1. GeSi3Sn2 (space group I-4m2, no. 119): DFT-LDA G_VRH 44.40 GPa, Hill-averaged Young's modulus 110.2 GPa, C11 136.2 GPa, C12 26.00 GPa, C13 49.63 GPa
2. AsC2Lu4Sb (space group P-6m2, no. 187): DFT (r2SCAN) V/N 19.4 Å^3/atom
3. Hg2MnS2Se2Zn (space group P1, no. 1): r2SCAN+rVV10 (remark: doubtful: it includes the strain energy of another functional's geometry) heat of formation -0.60 eV/atom
4. NScSnZr (space group P-3m1, no. 164), on the lattice of ScTiSnN: DFT (PBEsol) phonon contribution to the basal-plane electrical resistivity at 300 K 11.00 μΩ cm, 300 K lattice-scattering resistivity along c 33.14 μΩ cm, electron-phonon coupling parameter 0.238, electronic mean free path at T = 300 K 12.01 nm